| formula | case | method | remark | forward barrier [eV] | reverse barrier [eV] | reaction energy (final less initial state) [eV] |
|---|---|---|---|---|---|---|
| Si dangling bond (three O back bonds) near the SiO<sub>2</sub>/Si(001) interface (model 3) | 3.6 Å into the amorphous SiO2 from interface 2, total charge 0, reaction: Si-H + H′2 → Si-H′ + HH′ | r2SCAN+rVV10 | one path at one site in one model; the same calculation in HSE06 missed its lab check | 2.35 | 2.62 | -0.27 |